First-principles data

Task: estimate the HSE06 hybrid DFT result for RbLiInF5 in C2/c.
Answer: calculated direct band gap 7.38 eV and calculated Eg^SOC 7.38 eV